Calculated properties

quartz (SiO$_{2}$) (space group P3$_{2}$21), Ga-Al pair (GaSi–AlSi), most stable configuration of each charge state
functional: r²SCAN
remark: the supercell may bias an open shell's anisotropy; not checked against measurements
strain derivative of the defect formation energy, dE_f/dε, for biaxial tension in the (001) plane, q = -1, E$_{F}$ at the VBM: -81 meV/%
strain sensitivity of the defect formation energy under [100] uniaxial tensile stress, signed minimum over orientations (q = -1, Fermi level at VBM): -49 meV/%
max. dE_f/dε over orientations (uniaxial stress ∥ [100], tensile ε > 0, q = -1, E$_{F}$ = E$_{VBM}$): -26 meV/%

amorphous In-Zn oxide (In:Zn = 1:1), Zn atom (bonded to 3 O; to 4 O without the defect; 1.70 Å from the defect) at an O vacancy (charge 0; the missing O was bonded to 2 In and 2 Zn; nearest metals Zn at 1.7 Å, In at 1.8 Å, In at 2.1 Å, Zn at 2.3 Å and Zn at 3.0 Å)
functional: r²SCAN
remark: such values missed their lab check; a learned potential made the glass; the sign means little, as η is near 1
⁶⁷Zn C_Q: -18.0 MHz
asymmetry parameter of the nuclear quadrupole interaction: 0.93

the reaction Ta((CH3)3CN)(N(CH3)2)* → Ta(N(CH3)2)* + (CH3)3CN* on Al-terminated Al3Ta(110) precovered with 17.2 Al per nm², 1.4 nm² cell
functional: RPBE//rev-vdW-DF2
remark: the surface itself rearranges; an adsorbed state may be short-lived; the barrier may be too high, as the path starts above the reactants' lowest state; the saddle has no imaginary mode on a rigid slab; a lower path, on which other bonds change too, may exist
reverse activation energy relative to the separately adsorbed products: 1.14 eV

rutile SnO2 (space group P42/mnm), In on Sn's site next to In on Sn's site, in its lowest form at each charge
functional: r²SCAN
remark: the pair may not be bound; not checked against measurements
lowest eigenvalue of the elastic dipole tensor in charge state -2, with the Fermi level at the VBM (positive for lattice expansion): 12.1 eV
elastic dipole tensor, middle principal component, q = -2, E$_{F}$ at VBM, positive if the defect expands the lattice: 12.7 eV
largest elastic dipole eigenvalue at charge -2, Fermi energy at the valence-band maximum (positive if the lattice expands): 14.6 eV

amorphous In-Zn oxide (In:Zn = 2:1), O atom (bonded to 4 In; 3.21 Å from the defect) at interstitial H (charge +1; as a hydroxyl; nearest metals Zn at 2.5 Å, In at 2.6 Å, In at 2.7 Å, In at 3.1 Å and Zn at 3.1 Å)
functional: r²SCAN
remark: such values missed their lab check; a learned potential made the glass; includes a lasting rearrangement of the glass
C_Q (e²qQ/h) of ¹⁷O: 2.17 MHz
asymmetry parameter of the nuclear quadrupole interaction: 0.37

monoclinic HfO$_{2}$, Nb-La pair (NbHf–LaHf), charge +1, spin 1/2, about C1 symmetry, nucleus: O with 1 O at 2.09 Å and 4 Hf at 2.20 to 2.50 Å, with the most spin
functional: r2SCAN on HSE06 geometries
remark: in a test radical the isotropic part was over 25% off the all-electron value
¹⁷O Fermi contact term: -94.4 MHz
¹⁷O anisotropic hfi parameter (A∥ − a)/2: -72.8 MHz

AlN, Co substitutional on Al (CoAl), overall spin moment 4 μB when the defect charge is 0, 3 μB when it is -1
functional: HSE
remark: from an extrapolated curve; such barriers missed their lab check, and real ones can be far lower
classical hole capture barrier at charge -1 from the configuration coordinate diagram: 0.78 eV

cubic diamond (C), Y at a substitutional site (YC), charge +2, spin 3/2, about C3v symmetry, nucleus: C with 4 C at 1.52 to 1.55 Å, 2.21 Å from the atom with the most spin, mean of 3 alike
functional: r2SCAN on HSE06 geometries
remark: the ground state is unsure; in a test radical the isotropic part was over 25% off the all-electron value
¹³C isotropic hyperfine parameter a$_{iso}$: 9.51 MHz
¹³C anisotropic hyperfine parameter b (A∥ = a + 2b): 1.62 MHz

Al-vacancy defect near the interface of pseudomorphically strained Al$_{0.5}$Ga$_{0.5}$N on GaN(0001), Ga-polar (0001) GaN/Al$_{0.5}$Ga$_{0.5}$N interface 1, 4.1 Å into the Al$_{0.5}$Ga$_{0.5}$N, site with 4 N bonds
functional: HSE
remark: one site in one model; this method missed its lab check
trap energy E$_{T}$ − E$_{v}$ in GaN band-edge reference, vertical transition 0 → -1: 2.04 eV
relaxation energy after the vertical transition from charge 0 to -1: 0.65 eV
trap energy E$_{T}$ − E$_{v}$ in GaN band-edge reference, vertical transition -1 → 0: 0.85 eV
relaxation energy after the vertical transition from charge -1 to 0: 0.54 eV
configuration-coordinate difference ΔQ between the 0 and -1 charge states: 1.9 amu^½ Å

amorphous phase of In-Ga-Zn-O with 3:2:1 cation stoichiometry, O atom (bonded to 2 In and 2 Ga; 2.34 Å from the defect) at an O vacancy holding one H (charge -1; as H on metal; the missing O was bonded to 1 In, 2 Ga and 1 Zn; nearest metals Ga at 1.8 Å, In at 1.9 Å, Ga at 2.3 Å, Zn at 2.3 Å and Ga at 3.5 Å)
functional: HSE06 on r2SCAN geometries
remark: such values missed their lab check; a learned potential made the glass; metals trap two of the electrons, and in HSE06 such forms are almost never as stable as charge +1
C_Q (e²qQ/h) of ¹⁷O: -3.26 MHz

4H-SiC, O-Mg pair (O$_\text{i}$–Mg$_\text{Si}$), 4H polytype, charge -1, spin 1/2, on the quasi-cubic site of Si, about Cs symmetry, nucleus: C with 1 O at 1.35 Å, 2 Si at 1.81 Å and 1 Mg at 2.34 Å, with the most spin
functional: r2SCAN on HSE06 geometries
remark: in a test radical the isotropic part was over 25% off the all-electron value
¹³C isotropic hyperfine parameter a$_{iso}$: 125 MHz
¹³C anisotropic hyperfine parameter b (A∥ = a + 2b): 67.6 MHz

amorphous indium-gallium oxide (1:5 In:Ga), O atom (neighbours Ga at 1.89 Å (which has 5 O), Ga at 1.95 Å (6 O), Ga at 2.02 Å (5 O)), pristine, quenched model 8, 1 eV broadening, energies calibrated against the measured ZnO peak
functional: r2SCAN with a full core hole
remark: not checked against measurements; a learned potential made the glass
O K-edge absorption cross section at the 1st of 4 peaks: 1.09 Mb
O K-edge absorption cross section at the 2nd of 4 peaks: 0.78 Mb
oxygen K-edge X-ray absorption cross section at peak 3 of 4: 0.68 Mb
maximum cross-section of the 4th of 4 peaks in the O K-edge absorption spectrum: 0.48 Mb

c-BN, vacancy-C pair (VN–CN), charge state +2, Cs symmetry
functional: PBEsol at r2SCAN's lattice
shortest C–B bond length at the defect: 1.482 angstrom

InGaZnO$_{4}$ (space group P2/m), Sn-N pair (SnIn–NO), ordered cation sublattice, In site [6 O, avg. 2.19 Å] and O site [1 Ga + 3 In, avg. 2.15 Å], net moment 1 μB (charge +3) and 2 μB (charge +2), charge +2 in a metastable configuration
functional: HISS
remark: it has rearranged away from the named sites; one charge is never the lowest (negative U); the pair isn't bound at some charges; this method missed its lab check
(3+/2+) CTL above the VBM: 3.43 eV
(3+/2+) CTL below the CBM: 0.61 eV

amorphous phase of In-Ga-Zn-O with 2:1:2 cation stoichiometry, Zn atom (bonded to 4 O; 3.88 Å from the defect) at interstitial H (charge -1; as a hydroxyl; nearest metals Zn at 2.5 Å, In at 2.8 Å, In at 3.0 Å, In at 3.1 Å and Zn at 3.2 Å)
functional: r²SCAN
remark: not checked against measurements; a learned potential made the glass; metals trap two of the electrons, and in HSE06 such forms are almost never as stable as charge +1; without the cell's charged background, about 0.2 eV higher per unit of positive charge; with the core hole its sign may differ
initial-state Zn 1s core-level binding energy shift relative to the Zn average in the defect-free film: 0.06 eV
initial-state contribution to the Zn 1s binding energy shift, referenced to the same atom with no defect present: 0.00 eV

α-As$_{2}$Te$_{3}$ (space group C2/m), Pb substitutional on As (PbAs), 4i Wyckoff site, 3 Te neighbours, mean distance 2.67 Å
functional: r2SCAN+rVV10 with HSE06 band edges
remark: a charge may not be stable; a further charge may be stable; this method missed its lab check
highest stable charge state: 1 e
lowest value of q among the stable charge states: -1 e

β-Ga$_{2}$O$_{3}$, vacancy-N pair (VGa–NO), with the Ga site 4-coordinated by O (⟨d⟩ = 1.84 Å) and the O site 3-coordinated by Ga (⟨d⟩ = 1.87 Å), net spin moment 0 μ_B at q = +2, 1 μ_B at q = +1
functional: HISS
remark: one charge is never the lowest (negative U); the same atoms are lower as another defect; it has rearranged away from the named sites; from an extrapolated curve; such barriers missed their lab check, and real ones can be far lower
electron capture barrier E$_{b}$ (classical, CCD, initial charge state q = +2): 0.03 eV

sapphire (Al$_{2}$O$_{3}$), Fe interstitial (Fe$_\text{i}$), overall spin moment 2 μB when the defect charge is +4, 1 μB when it is +3
functional: HSE
remark: an unsure charge correction
configuration-coordinate difference ΔQ between the q = +4 and q = +3 equilibrium geometries: 0.97 amu^½ Å
largest shift in atomic position between the relaxed +4 and +3 charge states: 0.06 angstrom

Al(CH$_{3}$)$_{3}$* → Al(CH$_{3}$)$_{2}$* + CH$_{3}$* on the (110) face of RhAl, Al/Rh-terminated, with 7.9 CH$_{3}$ nm⁻² preadsorbed, slab cell with a surface area of 1.01 nm²
functional: r2SCAN+rVV10//rev-vdW-DF2
remark: the same calculation in rev-vdW-DF2 missed its lab check on clean surfaces' barriers; the barrier may be too high, as the path starts above the reactants' lowest state; it binds differently on the clean surface; the clean surface's value is doubtful
change in transition-state energy from the clean surface, with both energies relative to the gas: 2.16 eV

Si(111), with one OH on each top Si atom, ordered monolayer of the silanetriol C10H7F17O3Si (O-H* + R-Si(OH)3 → O-Si(OH)2R* + H2O, R = 1H,1H,2H,2H-perfluorodecyl), 3.13 molecules per nm², 2 per cell
functional: optB88-vdW on rev-vdW-DF2 geometries
remark: this kind of calculation missed its lab check; such changes were mostly too negative; the silanes aren't cross-linked
work function shift relative to the uncoated surface, from the vacuum potential step in the absence of band bending: 0.92 eV

MgO, vacancy-Ti pair (VO–TiMg), most stable configuration of each charge state
functional: HSE
remark: the supercell may bias an open shell's anisotropy; not checked against measurements
CTL (0/-1) referenced to the valence band edge, cell volume changed hydrostatically by -1.5%: 6.343 eV
CTL (0/-1) referenced to the valence band edge, cell volume changed hydrostatically by +1.5%: 6.223 eV
thermodynamic transition level 0/-1 above the valence band edge for -2% biaxial strain on (001), in the most stable defect orientation: 6.293 eV
thermodynamic transition level 0/-1 above the valence band edge for +2% biaxial strain on (001), in the most stable defect orientation: 6.054 eV
Fermi level above E$_{V}$ at which the stable charge state changes between 0 and -1, for the lowest-energy defect orientation at -1% strain under uniaxial stress along [110]: 6.266 eV
Fermi level above E$_{V}$ at which the stable charge state changes between 0 and -1, for the lowest-energy defect orientation at +1% strain under uniaxial stress along [110]: 6.189 eV

interstitial P in the Pd(100) subsurface, P coverage of 1.6 atoms/nm², most favorable site at most 2.15 Å beneath the surface
functional: rev-vdW-DF2
remark: a host atom moved far off its site; metastable, as a structure with a displaced host atom lies lower
ν$_{min}$(P) (lowest of 3 modes, fixed host): 286 cm^-1
P vibrational frequency (second highest of three modes, frozen lattice): 286 cm^-1
largest of the three phosphorus vibration frequencies in the rigid-lattice approximation: 427 cm^-1

Mg-segregated Ru(0001)/α-quartz SiO$_{2}$(0001) coincidence interface, O-terminated, A = 0.82 nm² per solute, coincidence lattice of 13:4 surface meshes, azimuthal rotation 13.9°, SiO$_{2}$ strained by -0.9% and -0.9%
functional: r²SCAN
remark: not checked against measurements; an idealized interface, with no sites tried inside the SiO2; a lower, rearranged form isn't counted; the fracture surfaces are metastable; the bare oxygen-rich face may have a lower form
E$_{seg}$,FS (solute, bulk Ru substitutional site to Ru fracture surface, negative if bound): -1.69 eV

TaSi$_{2}$ (space group P6$_{2}$22), C40-type, sheared along [0001] on the (11$\bar{2}$0) plane, remaining stresses relaxed to zero
functional: RPBE
remark: not checked against measurements
engineering shear strain γ at the ideal shear strength: 19.2 %

monoclinic ZrO2 (space group P21/c), C on O's site next to Ta on Zr's site, charge 0, spin 1/2, on the O site with 4 Zr at a mean 2.21 Å, about C1 symmetry, nucleus: O with 3 Zr at 2.15 to 2.30 Å and 1 Ta at 2.28 Å, 2.63 Å from the atom with the most spin
functional: PBEsol on HSE06 geometries
remark: this charge is never the stable one
¹⁷O Fermi contact term: -13.8 MHz
¹⁷O anisotropic hfi parameter (A∥ − a)/2: -5.29 MHz
¹⁷O quadrupolar coupling constant C$_{Q}$: -1.54 MHz
local spin population from Voronoi analysis: 0.035 electrons

the gas-phase dissociative ionization e⁻ + WF5(OH) → WF5⁺ + OH + 2 e⁻
functional: CCSD(T)//ωB97X-D3(BJ)
remark: not checked against measurements
thermochemical threshold at 0 K: 13.23 eV

*SiH$_{2}$F$_{2}$ → *SiH$_{2}$F + *F on Mo$_{5}$Si$_{3}$(110) (Si-terminated)
functional: harmonic transition-state theory on RPBE//rev-vdW-DF2
remark: it probably has a faster way to split
log10 of the forward rate constant in s⁻¹ at 200 °C: -2.9
log10 of the forward rate constant in s⁻¹ at 300 °C: -0.2
log10 of the forward rate constant in s⁻¹ at 400 °C: 1.7
log10 of the reverse reaction rate per site in s⁻¹ at unit coverages and 300 °C: -0.7
reactive sticking coefficient at 300 °C (log10): -12.3

In-doped α-Ga$_{2}$O$_{3}$ (R-3c) with 3.12% of the Ga sites substituted (1.3×10²¹ cm⁻³), periodic neutral impurities, r2SCAN lattice of the undoped host, spin-orbit coupling neglected
functional: TASK on r2SCAN geometries
remark: the same calculation in HSE06 missed its lab check
theoretical bandgap shift upon doping, measured between the host-like band edges: 0.004 eV

IrAl (space group Pm$\bar{3}$m), mode I cleavage on (111), stepped cleavage surface, 4.23 Å × 7.33 Å surface cell
functional: r²SCAN
remark: not checked against measurements; r2SCAN probably overstates the clean faces' magnetism
ideal work of separation to form two relaxed surfaces in the most favorable configuration found with r2SCAN: 4.97 J/m²

uncovered (0001) face of ruthenium, C atom (bonded to 3 H and C; C-C 1.50 Å; one of 2 alike) of intact adsorbed (3-aminopropyl)triethoxysilane, at a coverage of 0.63/nm²
functional: r2SCAN ΔSCF on r2SCAN+rVV10 geometries
remark: not checked against measurements
core-level C 1s binding-energy shift (relative to C bonded to 3 H and C in gaseous APTES, after adding the adsorbate-free surface's work function): -0.18 eV
initial-state part of the C 1s shift (relative to C bonded to 3 H and C in gaseous APTES, after adding the adsorbate-free surface's work function): 1.81 eV
final-state (screening) part of the C 1s shift (relative to C bonded to 3 H and C in gaseous APTES, after adding the adsorbate-free surface's work function): -1.99 eV

Mg$_{3}$CdTe$_{4}$ (space group P$\bar{4}$3m), H substitutional on Te (HTe), alloy with ordered site occupancies
functional: HSE
remark: this method missed its lab check
highest stable charge state: 1 e
lowest value of q among the stable charge states: -1 e

MoCl4 adsorbed on Mo(110) precovered with 14.3 Al per nm², 1.12 nm² cell
functional: optB88-vdW//rev-vdW-DF2
remark: the same calculation in rev-vdW-DF2 missed its lab check on clean surfaces; it may split as it lands
adsorption energy ΔE$_{ads}$ (exothermic negative): -3.55 eV